Formula	Symmetry	Method	Remark	Result
SrCaRuH6	F-43m	DFT-r2SCAN	the crystal is unstable	energy to give off H2 2.03 eV per molecule
strontium calcium hydride (Sr2CaH6)	Pnma, orthorhombic	DFT-r2SCAN	-	energy to give off H2 1.96 eV per molecule; mass that the first step gives off as H2 2.73 %